Simulation summary

Within HSE12s, neutral antisite nitrogen on the phosphorus sublattice in tetragonal In5NP4 in I-4, #82 (periodic cell with 30 atoms) is found to have a calculated maximum gap around the Fermi energy of 0.634 eV and a calculated energy gap between occupied and unoccupied states of 0.634 eV.

The (100) surface of tetragonal ScAuAg in P4/nmm, #129 (thickness t = 5.3 Å) was studied in r²SCAN, where its N(E) within ~0.2 eV of EF equals 0.743 states/eV per atom.